rhombohedral InAg$_{3}$O$_{2}$ (space group R$\bar{3}$m) was studied in PBEsol, where its average volume per atom equals 19 A^3/atom. Within PBE, orthorhombic CaSeO$_{3}$ (space group Pnma) is found to have an average volume per atom of 15 A^3/atom.